DFT results

## Mg2Cd5STe6 [Cm]
LDA results
remark: doubtful: it includes the strain energy of another functional's geometry
formation energy: -0.52 eV per atom

## MgPbSe<sub>6</sub>Sn<sub>4</sub> [C2/m]
r²SCAN results
formation energy: -0.61 eV per atom

## Ga<sub>6</sub>MnZn<sub>6</sub> [C2/m]
r²SCAN results
formation energy: 0.03 eV per atom

## Fe<sub>2</sub>Ge<sub>2</sub>LaTi [P-3m1]
SevenNet-l3i5 (machine-learned potential) results
formation energy: -0.64 eV per atom

## CrMoPt<sub>2</sub>Ti<sub>4</sub> [P4/mmm]
LAK results
remark: doubtful: it includes the strain energy of another functional's geometry
formation energy: -0.52 eV per atom

## Br<sub>4</sub>HgTi<sub>2</sub> [C2/m]
LDA results
remark: doubtful: it includes the strain energy of another functional's geometry
formation energy: -1.23 eV per atom

## Pb8Cd2SeS5Te4 [Cm]
GGA-PBEsol results
formation energy: -0.44 eV per atom

## Cu3MnO4 [Cmmm]
GGA-PBEsol results
formation energy: -0.79 eV per atom

## Ga<sub>4</sub>MoTaV [I-4m2]
HSE results
formation energy: -0.18 eV per atom

## Ba<sub>2</sub>O<sub>6</sub>SeZn [Fm-3m]
HSE results
remark: doubtful: it includes the strain energy of another functional's geometry
formation energy: -1.81 eV per atom

## CdMg7S6Se2 [P3m1]
SevenNet-l3i5 (machine-learned potential) results
formation energy: -1.27 eV per atom

## Al<sub>2</sub>B<sub>2</sub>InP<sub>5</sub> [C222<sub>1</sub>]
optPBE-vdW results
remark: doubtful: it includes the strain energy of another functional's geometry
formation energy: -0.22 eV per atom

## Co<sub>2</sub>Cu<sub>8</sub>Pt [C2/m]
MACE-MPA-0 (machine-learned potential) results
formation energy: 0.03 eV per atom

## In5N3P2 [R3m]
GGA-PBEsol results
formation energy: 0.06 eV per atom

## CoLaSn<sub>6</sub> [P4/mmm]
GGA-PBEsol results
formation energy: -0.17 eV per atom

## Cr<sub>2</sub>CuPd [P4/mmm]
GGA-PBEsol results
formation energy: 0.18 eV per atom

## Si6H16O4P2 [P-1]
HSE06+D3(BJ) results
remark: doubtful: it includes the strain energy of another functional's geometry
formation energy: -0.50 eV per atom

## ordered ZrSe<sub>1.25</sub>S<sub>0.75</sub> [Pm]
HSE06+D3(BJ) results
formation energy: -1.65 eV per atom

## Au<sub>2</sub>Ga<sub>2</sub>Mg<sub>2</sub>Sc [R-3m]
PET-OMat-S (machine-learned potential) results
formation energy: -0.54 eV per atom

## Al<sub>5</sub>As<sub>4</sub>In<sub>2</sub>P<sub>3</sub> [R3m]
r²SCAN results
formation energy: -0.56 eV per atom

## Pb<sub>2</sub>S<sub>3</sub>Sn [Immm], started as Immm
RPA@r2SCAN results
remark: doubtful: it includes the strain energy of another functional's geometry
formation energy: -0.63 eV per atom

## AgBaSn<sub>6</sub> [P4/mmm]
MS2 results
remark: doubtful: it includes the strain energy of another functional's geometry
formation energy: -0.23 eV per atom

## Al<sub>3</sub>Co<sub>3</sub>Cu [R3m]
PET-OMat-S (machine-learned potential) results
formation energy: -0.07 eV per atom

## KLuFeCl6 [P312]
GGA-PBEsol results
formation energy: -1.69 eV per atom